- B2 TaRu (Pm-3m): r2SCAN mass per unit volume 14.84 g/cm³, cohesive energy 7.46 eV/atom, density of states at the Fermi energy 0.99 per eV per atom [measured: TaRu (L1_0, P4/mmm): density = 14.83 g/cm³]
- BrTe₂ (I4/mmm): rev-vdW-DF2 enthalpy of formation 0.02 eV/atom [measured: BrTe2 (phase not stated): formation enthalpy = -0.1666 eV/atom (298.15 K, e.m.f.)]
- tungsten cobalt germanide WCoGe (Pnma): r2SCAN enthalpy of formation 0.10 eV/atom
- intermetallic LaCo₂Ni₃ (P6/mmm): a learned potential, on a structure that the potential relaxed and DFT didn't MLIP-relaxed volume (no DFT relaxation) 14.27 A^3/atom, energy of formation ΔEf from a machine-learned interatomic potential at the geometry optimized with that potential rather than DFT -0.116 eV/atom, MLIP energy above competing phases (MLIP-relaxed structure, no DFT relaxation) 88 meV per atom
- calcium cadmium tin sulfide Ca₂CdSnS₄ (Pmmm): HSE06 calculated direct band gap 1.71 eV
- lithium platinum antimonide LiPtSb (F-43m): r2SCAN magnetic moment per atom 0.00 Bohr magnetons per atom
- Ra2CrVO6 (Fm-3m): r2SCAN+U magnetization 0.00 T
- thallium barium iodide TlBaI₃ (R3c): PBE mean atomic volume 53.5 A^3/atom
- silver indium fluoride AgInF₄ (I4₁/amd): r2SCAN magnetic moment per atom 0.00 Bohr magnetons per atom
- Fe5Cl14 (P-1): r2SCAN+rVV10 largest atomic magnetic moment 3.94 Bohr magnetons, magnetization 0.00 T, E(lowest non-FM order) − E(FM) -20 meV per magnetic atom
- Np3Ir2Ga9 (I4/mmm): r2SCAN magnetic moment per atom 0.00 Bohr magnetons per atom
- lutetium copper ruthenium oxide Lu₂CuRuO₆ (P2₁/m): r2SCAN largest atomic magnetic moment 1.07 Bohr magnetons, magnetization 0.00 T, E(lowest non-FM order) − E(FM) -48 meV per magnetic atom